Computed values

| Compound | System | Functional | Remark | Isotropic ¹H hyperfine coupling (mean over 6 sites) [MHz] | Isotropic ¹H hyperfine coupling (lowest of 6 sites) [MHz] | Isotropic ¹H hyperfine coupling (highest of 6 sites) [MHz] | Scatter (1σ) of the isotropic ¹H hyperfine coupling (over 6 sites) [MHz] |
|---|---|---|---|---|---|---|---|
| melt-quenched amorphous InGaZnO4 (quench rate 3 K/ps) | H that isn't a hydroxyl's at an O vacancy holding one H (charge 0; with one electron trapped on metals) | r²SCAN | not checked against measurements; a learned potential made the glass; such forms are almost never the stable ones; most sites may ionize in a larger cell | 107 | 7 | 195 | 65 |